crystal  space group  functional  result  measured
AgCuF6  R-3  r2SCAN+rVV10  ρ_calc 5.14 g/cm^3; cohesive energy 2.98 eV/atom  -
LaTeI  Pnma  r2SCAN+D4  ρ_calc 6.15 g/cm^3  -
CsAgI₂  #140  r2SCAN+rVV10  ρ_calc 5.33 g/cm^3; E_hull (compound itself excluded from the hull) 6 meV per atom; cohesive energy 2.75 eV/atom  -
Ba3BiFe2O9  Pnnm  r2SCAN+U  ρ_calc 6.87 g/cm^3; DOS at E_F 0.13 per eV per atom  -
K3ZnP2H  Cm  r2SCAN meta-GGA  ρ_calc 1.95 g/cm^3; cohesive energy 2.31 eV/atom  -
RbLu₂ScO₅  #160  r2SCAN+rVV10  ρ_calc 7.43 g/cm^3; E_hull (compound itself excluded from the hull) 83 meV per atom; cohesive energy 6.60 eV/atom  -
BaZnSn2  P4/nmm  r2SCAN meta-GGA  ρ_calc 5.95 g/cm^3; E_hull (compound itself excluded from the hull) 176 meV per atom; cohesive energy 2.88 eV/atom; DOS at E_F 0.59 per eV per atom  -
Rb₂LiFeF₆  #225  r2SCAN meta-GGA  ρ_calc 4.20 g/cm^3; E_hull (compound itself excluded from the hull) -6 meV per atom; cohesive energy 4.26 eV/atom  -
Co₃NiH  #221  DFT (PBEsol)  ρ_calc 9.02 g/cm^3; DOS at E_F 0.84 per eV per atom  -
K₂TlBrF₄  #123  r2SCAN meta-GGA  ρ_calc 4.91 g/cm^3; cohesive energy 3.36 eV/atom  -
Cs₂C₂O₄(CO₃)  #4  r2SCAN meta-GGA  ρ_calc 3.02 g/cm^3; E_hull (compound itself excluded from the hull) 50 meV per atom; cohesive energy 5.25 eV/atom  -
alpha-molybdenum ditelluride  -  r2SCAN+rVV10  ρ_calc 7.54 g/cm^3; cohesive energy 3.94 eV/atom  density 7.7 g/cm³ (hexagonal, 298 K), cohesive energy 4.05 eV per atom (heats of formation)